{"compound": "Ca2Bi2AlBO8", "space_group": "Cm", "method": "DFT (r2SCAN)", "formation energy from the elements [eV/atom]": -2.4}